Q: What does DFT-PBE give for paraelectric CsH2PO4?
A: The avg. distance from Cs to its 17 NNs is 3.414 Å.